DFT results

When a (010) slab of Al₃NiPtTi in Amm2, no. 38 (3.9 Å thick) is calculated with EAM (force field), the γ_surf is 1.5 J/m^2.

When a (110) slab of ordered Zr₀.₅Hf₀.₅N in P4/mmm, no. 123 (4.5 Å thick) is calculated with PET-OMAD-S (machine-learned potential), the γ_surf is 1.5 J/m^2.

We ran DFT (PBE) on ordered Ba₀.₅Ca₀.₅LiZn in Amm2, no. 38 and found that its ρ is 3.512 g/cm^3, its ⟨d_NN⟩ is 3.026 angstrom, its cell length a is 9.547 angstrom, its cell length b is 6.075 angstrom, its unit-cell edge length c is 10.50 angstrom and its mean separation ⟨d⟩ between lithium and its 12 closest neighbors is 3.261 angstrom.

When a neutral Lu vacancy in LuYAl2O6 in Imm2 (40-atom cell) is calculated with DFT (PBE), the total spin magnetic moment of the cell is 3 μB and the maximum local spin moment is 0.487 μB.

When the B_C defect (next to 2 Nb and 3 Ta) in NbTa₂C₃ in P6̄m2, no. 187 (sublattice concentration 1/18) is calculated with DFT (PBEsol), the near-Fermi-level density of states (DOS, window half-width ≈ 0.4 eV) is 0.410 states/eV per atom.

When SrBaH₃NO₆ in P6̄, no. 174 is calculated with PBE+D3(BJ) (remark: doubtful: the cell and its end members may not have kept one structure), the energy of mixing ΔE_mix (reference states: Sr₂H₃NO₆ and Ba₂H₃NO₆, both in space group P6̄2m) is 2.961 meV atom⁻¹.

When the Cᵢ× defect in Al₂Ba in Fd3̄m, no. 227 (aluminum-rich, 24 atoms/cell) is calculated with optB86b-vdW (remark: doubtful: it includes the strain energy of another functional's geometry), the energy of formation is 1.0 eV.

We ran DFT (PBEsol) on ordered Hf₀.₇₅Zr₀.₂₅GeSi in C222, no. 21 and found that its calculated E_gap is 0.0 eV.

We ran rev-vdW-DF2 on the P_S defect in orthorhombic germanium monosulfide in Pnma, no. 62 (sublattice concentration 1/16) and found that its substitution energy is 1.7 eV.

We ran r²SCAN+rVV10 on a (110) slab of ordered Sc₀.₅In₀.₅N in P4/mmm, no. 123 (9.1 Å thick) and found that its γ_surf is 1.3 J/m^2.

When the V_O× defect (next to 1 O, 2 Si and 1 Sn) in ordered Sn₀.₂₅Ge₀.₂₅Si₀.₅O₂ in Cmmm, no. 65 (pure-element reservoirs, 24-atom supercell) is calculated with BLYP+D3 (remark: doubtful: it includes the strain energy of another functional's geometry), the energy of formation is 3.4 eV.

When Si3C2Ge in I-4m2 is calculated with DFT (PBEsol) (remark: without LO-TO splitting), the top zone-centre optical mode is 738 cm^-1.

When the Bi_Se× defect in skippenite (Bi₂Se₂Te) in R3̄m, no. 166 (supercell of 35 atoms) is calculated with r²SCAN+D3(BJ) (remark: doubtful), the total spin magnetic moment of the cell is 0.500 μB and the maximum local spin moment is 0.070 μB.

When SnGaMn in P4/nmm, no. 129 is calculated with MACE-MPA-0 (machine-learned potential), the lowest optical-branch frequency at the BZ center (negative for an imaginary mode) is 75.24 cm^-1.

Experimentally, TaC (phase not stated) has a mean surface energy of 1.29 J/m² (1373 K). When a (001) slab of rock-salt tantalum carbide in Fm3̄m, no. 225 (9.0 Å thick) is calculated with revPBE (remark: doubtful: it includes the strain energy of another functional's geometry), the γ_surf is 1.5 J/m^2.

We ran DFT (PBE) on a (100) slab of hafnium silicon telluride in P4/nmm, no. 129 (7.3 Å thick) and found that its electron work function is 4.3 eV.